{"compound": "AgF₂Rb", "space_group": "#63", "method": "r2SCAN meta-GGA", "formation energy [eV/atom]": -2.01}
{"compound": "Cs₂CuP", "space_group": "#63", "method": "HSE06 hybrid DFT", "calculated band gap [eV]": 1.67}
{"compound": "HoIS", "space_group": "#166", "method": "DFT (PBE)", "remark": "4f moments left out", "net spin moment [Bohr magnetons per atom]": 0.00}
{"compound": "Ni₂Sn₅Sr₁₂", "space_group": "#174", "method": "r2SCAN meta-GGA", "formation energy [eV/atom]": -0.51}
{"compound": "Sr3SbTe2", "space_group": "P63/mcm", "system": "no spin", "method": "DFT (PBE)", "formation energy [eV/atom]": -1.35}
{"compound": "Cu₁₀Na₄S₉", "space_group": "#156", "method": "r2SCAN meta-GGA", "D_calc [g/cm^3]": 4.22, "ΔE vs. competing phases [meV per atom]": 44, "E_coh per atom [eV/atom]": 3.58, "total density of states (TDOS) at E_F [per eV per atom]": 0.56}
{"compound": "CoScSn", "space_group": "#131", "method": "r2SCAN meta-GGA", "net spin moment [Bohr magnetons per atom]": 0.00}
{"compound": "BaBiCs", "space_group": "#189", "method": "r2SCAN meta-GGA", "V/N [Å^3/atom]": 50.0}